Simulation summary

r2SCAN+U run on Sr3CuFe2O9 (P-3m1) finished: density of electronic states at εF = 0.34 per eV per atom
r²SCAN run on AgAuIn (I4mm) finished: density of electronic states at εF = 0.28 per eV per atom
r2SCAN+rVV10 run on Y6AgTe5 (C2/m) finished: density of electronic states at εF = 0.36 per eV per atom
r²SCAN run on Sc2Cu2Al (P4/mbm) finished: density of electronic states at εF = 0.73 per eV per atom
r2SCAN+rVV10 run on La5IrSe4 (I4/mmm) finished: density of electronic states at εF = 0.59 per eV per atom
r²SCAN run on Ti3V3Pt2 (R32) finished: density of electronic states at εF = 0.68 per eV per atom
r²SCAN run on KNb4O5F (P4/mmm) finished: density of electronic states at εF = 0.18 per eV per atom
r²SCAN run on SrAg2GaSn (Imm2) finished: density of electronic states at εF = 0.49 per eV per atom